Simulation summary

With PBEsol, we obtain for the band of the Si-O stretch of OH bonded to Si (the lower in wavenumber of 2 such; one mode per cell) at the reacting site before the step O-H* + O-SiCl3* → (O)2SiCl2* + HCl (earlier: SiCl4 binds at O-H and loses Cl as HCl) on amorphous SiO2 with 4.1 OH per nm² (1.5 nm² cell) (remark: one small patch, and a learned potential made the glass) an average length of the stretching bonds of 1.642 Å.